Computed values

1. sulvanite (VCu$_3$S$_4$): r²SCAN energy required to separate the solid into free neutral atoms 4.24 eV atom⁻¹